Calculated properties

Formula & Space group & Case & Method & Remark & Result \\
\hline
TaNbCSe₂ & P3m1, trigonal & - & r2SCAN+rVV10 & - & ΔHf -0.92 eV atom⁻¹ \\
antifluorite Mg2Ge & Fm-3m & Ge vacancy & r2SCAN with HSE06 band edges & further charges may be stable & charge-state transition level (2+/+) referenced to the VBM 0.47 eV; charge-state transition level (2+/+) under the CBM 0.04 eV; charge-state transition level (+/0) referenced to the VBM 0.50 eV; charge-state transition level (+/0) under the CBM 0.01 eV \\
1T-VSe₂ & - & (011̄3)-oriented surface, outermost layer Se, subsurface V & r2SCAN+rVV10 & - & mean of the two principal surface stresses (tension positive) 0.5 N/m \\
CsVO₂(SeO₃) & P2₁, monoclinic & (1 0 0)-oriented surface, outermost layer O, subsurface O and Se, from the bulk band edges & HSE06 hybrid DFT & - & ionisation energy 7.57 eV \\
indium bismuth antimonide In₂BiSb & I4̄2d, tetragonal & (0 0 1)-oriented surface, outermost layer a half layer of In, subsurface BiSb & r2SCAN+rVV10 & - & mean of the two principal surface stresses (tension positive) 0.6 N/m \\
Ti0.938Ir0.062O2 & Pbca & random alloy & r2SCAN meta-GGA & - & mean absolute spin magnetic moment within Ir atomic spheres 0.44 Bohr magnetons \\
SrZr(PO₄)₂ & P1̄, triclinic & Nb substituting for Zr & r2SCAN with HSE06 band edges & - & luminescence band width at 300 K for capture of a hole by the defect with charge 0 0.73 eV \\
GeF₃ & Fm3̄m, cubic & (1 0 0)-oriented surface, outermost layer F, subsurface Ge₂F₄, from the bulk band edges & HSE06 hybrid DFT & - & electron affinity 3.92 eV \\